First-principles data

Compound; Symmetry; Method; Offset of the lowest direct gap above the band gap calculated with DD-RSH-CAM [eV]
AgKCsSeBr; Cmc2_1, orthorhombic; DD-RSH-CAM with spin-orbit coupling; 0.00
AlGaBeO4; Pnma, orthorhombic; DD-RSH-CAM with spin-orbit coupling; 0.00
double perovskite WCa3O6; -; DD-RSH-CAM with spin-orbit coupling; 0.19
Hf4Lu2BaS12; P-1, triclinic; DD-RSH-CAM with spin-orbit coupling; 0.52